Computed values

According to r²SCAN with HSE06 band edges, BaGeTeO₆ [P6̄c2, #188] (remark: only lower bounds) has a p-type doping limit above the VBM of 1.70 eV.

According to r²SCAN with HSE06 band edges, pyrite-type PtP2 [Pa-3] has a p-type doping limit above the VBM of -1.23 eV and an EC − EF at the n-type dopability limit of -0.60 eV.

According to r²SCAN with HSE06 band edges, the bismuth palladium zirconium oxide Bi₂PdZrO₆ [C2, #5] has a p-type doping limit above the VBM of 0.66 eV.

According to r²SCAN with HSE06 band edges, the strontium phosphide SrP₃ [C2/m, #12] has a p-type doping limit above the VBM of -0.39 eV and an EC − EF at the n-type dopability limit of -0.30 eV.